First-principles data

Zr₄Fe₂Pd₂Bi₃Sb (C2, monoclinic), on the lattice of Zr4Fe2Ni2Bi3Sb by PET-OMat-S (machine-learned potential) → frequency of the lowest Γ-point optical mode (negative values denote imaginary frequencies) 85.44 1/cm
Ti₃Mg₂ (R3̄m, rhombohedral), -2.4% biaxial strain in the (0001) plane by DFT-PBEsol → density of states N(E) averaged over approximately EF ± 0.2 eV 1.257 states/eV per atom, spin polarization P close to the Fermi level 1.71 %, highest spin moment of any atom 0.751 Bohr magnetons, strain-induced change in total energy 10.32 meV per atom, average of the two in-plane principal stresses (tension taken as positive) -3.945 GPa
CuAl2-type CuIn₂ (I4/mcm, tetragonal) by DFT (LDA) (remark: doubtful: it includes the strain energy of another functional's geometry) → ΔHf -0.02 eV atom⁻¹
W2MnRu (Fm-3m) by rMS-RPBEl → net magnetization 0.49 Bohr magnetons per atom
LuCu₄In (F4̄3m, cubic), +3.6% biaxial strain in the (001) plane by HISS (remark: without LO-TO splitting) → highest phonon wavenumber at q = 0 (without LO–TO splitting) 248 1/cm
Sc₆As₂PS₃ (C2/m, monoclinic) by TPSS (remark: doubtful: it includes the strain energy of another functional's geometry) → mixing energy relative to Sc₂AsS and Sc₂PS in the R3̄m structure 1.564 meV per atom
LaAgNiZn (R3m, rhombohedral) by DFT-PBEsol → θD from elastic constants 230.6 K
Sr₂Ni₂Si₅Ge (Amm2, orthorhombic), at 4 GPa by DFT-r2SCAN → density of states N(E) averaged over approximately EF ± 0.2 eV 0.282 states/eV per atom
MgHg4Se2Te3 (R3m) by PET-OMat-S (machine-learned potential) → frequency of the lowest Γ-point optical mode (negative values denote imaginary frequencies) 14.82 1/cm
KNaMg₂Si₄O₁₀F₂ (C2/m, monoclinic), -4.5% uniaxial strain along [100] by DFT-r2SCAN → lattice parameter a 5.054 Å, unit cell dimension b 9.217 Å, unit cell dimension c 10.25 Å, density ρ 2.966 g/cc, average distance from each atom to its closest neighbor 1.780 Å, shortest Si–neighbor distance in the first coordination shell 1.584 Å
BaCa₃Ge₈ (R32, rhombohedral) by r2SCAN+rVV10+SOC → ΔHf -0.47 eV atom⁻¹
L10 VPt, +1% biaxial strain in the (001) plane by DFT-r2SCAN → strain component in the direction normal to (001) -0.653 %
ScRhCuAl (F4̄3m, cubic) by DFT-PBEsol (remark: without LO-TO splitting) → highest phonon wavenumber at q = 0 (without LO–TO splitting) 291 1/cm
zinc-blende ZnSe (F4̄3m, cubic) by DFT-PBEsol → signed birefringence (nε − nω) 0.000
BiSb₃O₈ (C2, monoclinic), +3% biaxial strain in the (001) plane by DFT-r2SCAN → frequency of the lowest Γ-point optical mode (negative values denote imaginary frequencies) 50.81 1/cm, relative permittivity εr (electronic contribution, averaged over directions) 4.926, directionally averaged long-wavelength refractive index 2.220
Ru₂PtGa₄ (I4/mmm, tetragonal) by HISS+SOC → theoretical bandgap 0.00 eV